Task: estimate the HSE06 result for Zn<sub>2</sub>HgS<sub>3</sub> (space group #43).
Answer: calculated least direct gap 2.15 eV and calculated band gap with spin-orbit coupling 2.13 eV

Task: estimate the r2SCAN+rVV10 result for PdGeS<sub>3</sub> (space group #12).
Answer: calculated least direct gap 1.67 eV

Q: What does HSE06 give for PdN6O14 (space group P21/c)?
A: The calculated least direct gap is 2.10 eV and the calculated band gap with spin-orbit coupling is 2.04 eV.

Task: estimate the HSE06 result for YRbSe<sub>2</sub> (space group #194).
Answer: calculated least direct gap 3.62 eV and calculated band gap with spin-orbit coupling 2.71 eV

Task: estimate the HSE06 result for Be<sub>3</sub>ZnTe<sub>4</sub> (space group #121).
Answer: calculated least direct gap 2.73 eV, calculated band gap with spin-orbit coupling 2.42 eV, density 5.24 g/cm³ and energy above competing phases 15 meV/atom

Q: What does HSE06 give for TiSi<sub>2</sub>O<sub>6</sub> (space group #15)?
A: The calculated least direct gap is 5.28 eV.

Task: estimate the HSE06 result for SnZnCuAgTe<sub>4</sub> (space group #82).
Answer: calculated least direct gap 0.63 eV and calculated band gap with spin-orbit coupling 0.38 eV

Q: What does HSE06 give for ordered Ga<sub>0.5</sub>Al<sub>0.5</sub>N (space group #156)?
A: The calculated least direct gap is 4.25 eV and the calculated band gap with spin-orbit coupling is 4.24 eV.

Task: estimate the r2SCAN0 result for Sr3Ga2O6 (space group P1).
Answer: calculated least direct gap 5.65 eV, density 4.72 g/cm³ and energy above competing phases 34 meV/atom

Q: What does HSE06+D3 give for BiDySe<sub>3</sub> (space group #160) (remark: 4f levels left out)?
A: The calculated least direct gap is 1.43 eV.

Q: What does HSE06 give for Sc2SeS2 (space group Fddd)?
A: The calculated least direct gap is 1.60 eV and the calculated band gap with spin-orbit coupling is 1.55 eV.

Q: What does HSE06 give for Cu<sub>2</sub>GeTeS<sub>2</sub> (space group #9)?
A: The calculated least direct gap is 1.29 eV and the calculated band gap with spin-orbit coupling is 1.14 eV.

Q: What does HSE06 give for GaOF (space group #92)?
A: The calculated least direct gap is 5.07 eV and the calculated band gap with spin-orbit coupling is 5.07 eV.

Q: What does HSE06 give for AcNbO4 (space group I41/a)?
A: The calculated least direct gap is 6.07 eV and the calculated band gap with spin-orbit coupling is 6.01 eV.

Task: estimate the HSE06 result for TaBi<sub>3</sub>O<sub>7</sub> (space group #20).
Answer: calculated least direct gap 3.52 eV

Task: estimate the HSE06 result for HoRhO3 (space group Pnma) (remark: 4f levels left out).
Answer: calculated least direct gap 2.69 eV and calculated band gap with spin-orbit coupling 2.67 eV

Q: What does HSE06 give for perovskite ZrCaS<sub>3</sub>?
A: The calculated least direct gap is 2.03 eV and the calculated band gap with spin-orbit coupling is 2.01 eV.

Q: What does HSE06+D3 give for CuAu-ordered Ga<sub>0.5</sub>Al<sub>0.5</sub>As?
A: The calculated least direct gap is 2.04 eV, the calculated band gap with spin-orbit coupling is 1.85 eV, the density is 4.63 g/cm³ and the energy above competing phases is 5 meV/atom.

Task: estimate the HSE06 result for HfAl<sub>2</sub>O<sub>5</sub> (space group #63).
Answer: calculated least direct gap 6.82 eV and calculated band gap with spin-orbit coupling 6.82 eV

Task: estimate the HSE06 result for CdBeGe<sub>2</sub>As<sub>4</sub> (space group #121).
Answer: calculated least direct gap 0.31 eV, calculated band gap with spin-orbit coupling 0.10 eV, density 5.27 g/cm³ and energy above competing phases 52 meV/atom

Task: estimate the HSE06 result for TlIn3S5 (space group C2/m).
Answer: calculated least direct gap 2.65 eV

Experiment gives BiTlS2 (R-3m) a band gap of 0.4 eV.
Task: estimate the r²SCAN result for BiTlS<sub>2</sub> (space group #166).
Answer: calculated least direct gap 0.72 eV

Q: What does r2SCANh give for CdAsP (space group #33)?
A: The calculated least direct gap is 2.00 eV, the calculated band gap with spin-orbit coupling is 1.89 eV, the density is 4.80 g/cm³ and the energy above competing phases is 25 meV/atom.

Q: What does r2SCAN+rVV10 give for CdGe2I6 (space group P-31m)?
A: The calculated least direct gap is 2.54 eV.